First-principles data

## Ge3Si3N8 (P-6), -1% uniaxial strain along [0001]
PBEsol results
remark: without LO-TO splitting
highest phonon wavenumber at q = 0 (without LO–TO splitting): 984 cm-1

## CuPt-ordered Ga₂AsSb, keeping the Al₂AsSb lattice
PBE+D3 results
remark: without LO-TO splitting
highest phonon wavenumber at q = 0 (without LO–TO splitting): 250 cm-1

## Ge₄S₂SeTe (Pm)
SevenNet-l3i5 (machine-learned potential) results
remark: doubtful: it includes the strain energy of another functional's geometry
formation energy: -0.18 eV per atom

## Cd₃SeTe₂ (P3̄m1)
MS2 results
density of states N(E) averaged over approximately EF ± 0.2 eV: 0.347 states/eV per atom

## TiWO₅ (Pmm2)
PBE results
average volume per atom: 13.5 Å3/atom

## In2AsSb (P3m1)
PBEsol results
formation energy: -0.10 eV per atom

## TiGeSi (P2), at 4 GPa
PBE results
average volume per atom: 14.7 Å3/atom

## Zn₄S₃Se (P3m1), [0001], [11̄00] shear strain component = +3.6%
PET-OMAD-S (machine-learned potential) results
E_strained − E_unstrained: 2.172 meV/atom
shear stress τ: 0.972 GPa

## cubic SrF2 (Fm-3m)
HSE06@PBE results
calculated VBM–CBM gap: 8.83 eV

## HfZr₅Ti₄Si₆ (Amm2)
PET-OMAD-S (machine-learned potential) results
formation energy: -0.90 eV per atom

## TiGeSi₂O₈ (Immm), (100) in-plane biaxial strain of +1%
MACE-MPA-0 (machine-learned potential) results
E_strained − E_unstrained: 2.319 meV/atom
average in-plane normal stress (+ tensile, − compressive): 4.013 GPa

## NaBr₂F (P4/mmm), at 0.5 GPa
PBE results
average volume per atom: 24.4 Å3/atom